DFT results

[PBEsol] RuPd3 (Pm-3m, no. 221): bulk modulus B = 238 GPa
[SevenNet-l3i5 (machine-learned potential)] Mn4C (Pm-3m, no. 221): bulk modulus B = 88 GPa
[SevenNet-0 (machine-learned potential)] BaTa4C6 (P4/mmm, no. 123), on the lattice of BaTa4O6: bulk modulus B = 295 GPa
[MACE-MPA-0+D3(BJ) (machine-learned potential)] CuBiO2 (P21/m, no. 11): bulk modulus B = 54 GPa
[HSEsol] Hg2CaGe (Fm-3m, no. 225) (remark: doubtful: the cell is unstable against strain in DFT): bulk modulus B = 55 GPa
[PET-OMAD-S (machine-learned potential)] LuGaSn2 (P4/nmm, no. 129): bulk modulus B = 64 GPa
[PBEsol] fcc nickel: bulk modulus B = 227 GPa [experiment: bulk modulus = 177 GPa (298 K)]
[LDA] half-Heusler NbIrGe (F-43m): bulk modulus B = 217 GPa